First-principles data

Task: estimate the r2SCAN result for a (11-20) slab of NiAgAl$_3$ in R3m, rhombohedral (8.5 Å thick).
Answer: work function 4.15 eV

Task: estimate the r2SCAN result for the point defect Cd$_{\mathrm{Zn}}$ in LiNbO3-type zinc metatitanate (sublattice concentration 1/8).
Answer: substitution energy 0.89 eV

Q: What does HSE06 give for the (11-20) surface of K2AgCoH6 in P-3m1 (8.4 Å film)?
A: The surface energy is 0.32 J/m2.

Task: estimate the r2SCAN result for TiCo$_2$Al$_3$ in P4/mmm, tetragonal.
Answer: volume 12.8 Å³/atom

Q: What does r²SCAN+D3(BJ) give for the point defect v$_{\mathrm{Sc}}$ (q = 0) (site 2 of 2) in Sc$_2$GeSe$_4$ in R3m, rhombohedral (supercell size: 28 atoms)?
A: The mean outward shift of the defect site's first shell of neighbours is 0.043 Å and the largest shift of a host atom is 1.056 Å.

Q: What does r2SCAN give for a boron atom occupying a copper lattice site in rhombohedral ScCuO2 (1 out of 13)?
A: The lattice constant a is 3.242 Å, the lattice constant c is 16.82 Å, the mean distance from the doped site to its 2 nearest neighbours is 1.291 Å and the change in volume per atom is 0.388 %.

Task: estimate the r²SCAN+D3(BJ) result for a 2D sheet of ZrSeTe in P2$_1$/m, monoclinic (1L nanosheet).
Answer: electron affinity 5.01 eV

Q: What does r2SCAN give for a neutral Mn vacancy in VMoMnFeAl in R3m (35-atom cell)?
A: The mean outward shift of the defect site's first shell of neighbours is -0.054 Å and the largest shift of a host atom is 0.086 Å.

Q: What does PBEsol+DMFT give for a (11-20) slab of TiVN in P3m1, trigonal (4.3 Å thick)?
A: The largest lasting moment of a d shell in the paramagnet is 0.327 μB, the largest instantaneous moment of a d shell is 1.888 μB and the mass enhancement of the quasiparticles is 1.279.

Q: What does HSE06+D3 give for a 2D sheet of InGa$_3$Te$_2$Se$_2$ in Cm, monoclinic (N = 2 layers)?
A: The theoretical band gap is 1.27 eV.

Task: estimate the HISS result for Na$_2$CaZn$_2$O$_4$ in C2/m, monoclinic.
Answer: theoretical widest gap near the Fermi level 4.221 eV and theoretical gap between filled and empty levels 4.221 eV

Q: What does HSE06 give for the point defect Ga$_{\mathrm{Sb}}$ (q = 0) in Ca$_4$GaSb in P4/mmm, tetragonal (supercell size: 24 atoms)?
A: The density of states within about 0.4 eV of the Fermi level is 0.516 states/eV per atom.

Q: What does r2SCAN give for a (10-10) slab of Sc$_3$Ir$_2$In$_3$ in P-62m, hexagonal (19.2 Å thick)?
A: The surface energy is 1.60 J/m2.

Task: estimate the PBEsol result for a (11-20) slab of MgInVCl$_6$ in P312, trigonal (12.6 Å thick).
Answer: work function 5.46 eV

Task: estimate the LDA result for the point defect Te$_{\mathrm{Sc}}$ (q = 0) (9-fold site) in Sc$_5$Si$_2$Te in Fmmm, orthorhombic (supercell size: 32 atoms).
Answer: density of states within about 0.4 eV of the Fermi level 1.110 states/eV per atom

Q: What does r²SCAN+D4 give for the trigonal Cs2ThI6(0001) surface in P-3m1 (20.5 Å thick film)?
A: The surface energy is 0.08 J/m2.